First-principles data

monoclinic HfO2 (space group P21/c), interstitial Rh, charge +2, spin 1/2, about Ci symmetry, nucleus: Hf with 7 O at 2.04 to 2.25 Å and 1 Rh at 2.57 Å, 2.57 Å from the atom with the most spin, mean of 2 alike; PBEsol on HSE06 geometries; net spin on the atom (in its Voronoi cell) -0.002 electrons